CoPt3Cu3 (R3m) by EAM (force field) → volume 13 Å^3/atom
LaHfSbO6 (11-20) surface (P312), 5.4 Å slab by DFT (PBEsol) → surface energy per unit area 1.2 J m-2
VPd (P4/mmm) by r2SCAN meta-GGA → second-order elastic constant C13 149.2 GPa, second-order elastic constant C33 348.6 GPa, second-order elastic constant C44 125.4 GPa, ν_VRH 0.300, polycrystalline longitudinal sound velocity 6.093 km s⁻¹, aggregate shear-wave velocity VS 3.254 km s⁻¹
CsInBr3 (0 1 0) surface (P-1), 22.5 Å slab by MS1 → EA 2.9 eV
delta-AuSn (P6_3/mmc), substitutional tungsten impurity at the gold site, sublattice concentration 1/16 by PET-OMat-S (machine-learned potential) → ΔE_sub 2.5 eV
K2ScRuO6 (Fm-3m), neutral oxygen vacancy defect, periodic cell with 40 atoms by DFT-LDA → density of states N(E) averaged over approximately EF ± 0.4 eV 0.457 states/eV per atom
D022 Pd3In, substitutional lutetium impurity at the palladium site (site 1 of 2), dopant: Lu, 16.7% by DFT (PBEsol) → density of states N(E) averaged over approximately EF ± 0.4 eV 0.407 states/eV per atom
Sb2STe2 (R-3m), sheet, 2 layers by DFT-LDA → cleavage energy 0.3 J m-2